Simulation summary

Compound  System  Theory  Remark  A_iso(⁶⁹Ga) [MHz]  ⁶⁹Ga anisotropic hyperfine parameter b (A∥ = a + 2b) [MHz]
gallium nitride (GaN)  Fe dopant on a Ga site next to a Ca dopant on a Ga site, charge 0, spin 2, about Cs symmetry, nucleus: Ga with 4 N at 1.94 to 1.98 Å, 3.17 Å from the atom with the most spin  PBEsol on HSE06 geometries  the isotropic part lacks core polarization  12.4  1.37